Calculated properties

HSE06 hybrid DFT predicts that F on O's site next to Si on Zr's site in monoclinic ZrO2 in P21/c (charge 0, spin 1/2, on the O site with 4 Zr at a mean 2.21 Å, about C1 symmetry, nucleus: Zr with 7 O at 2.05 to 2.28 Å, 3.43 Å from the atom with the most spin) (remark: this charge is never the stable one) has a ⁹¹Zr nuclear quadrupole coupling constant (NQCC) of -18.5 MHz, an EFG asymmetry parameter η of 0.62, a spin-up minus spin-down electron count in the atom's Voronoi cell of 0.011 electrons, an integrated s spin density inside the atomic PAW sphere of 0.002 electrons, a N_p↑ − N_p↓ in the atom's PAW sphere of 0.001 electrons and a d-orbital spin population in the atom's PAW sphere of 0.009 electrons. DD-PBE0 on HSE06 geometries predicts that La on Hf's site next to Ta on Hf's site in HfZrO4 in Pc (polar orthorhombic phase, Hf and Zr in alternate (001) planes, charge +1, spin 1/2, about C1 symmetry, nucleus: Zr with 7 O at 2.01 to 2.33 Å, 2.1 Å from the atom with the most spin) (remark: a lower, rearranged state exists) has a ⁹¹Zr nuclear quadrupole coupling constant (NQCC) of -19.4 MHz and a spin-up minus spin-down electron count in the atom's Voronoi cell of -0.012 electrons. DD-PBE0 on HSE06 geometries gives Zr on Hf's site next to interstitial N in monoclinic HfO2 in P21/c (charge +2, spin 1/2, about C1 symmetry, nucleus: Zr with 7 O at 2.07 to 2.29 Å and 1 N at 2.40 Å, part of the defect, 2.4 Å from the atom with the most spin) a ⁹¹Zr nuclear quadrupole coupling constant (NQCC) of -18.1 MHz and a spin-up minus spin-down electron count in the atom's Voronoi cell of -0.008 electrons.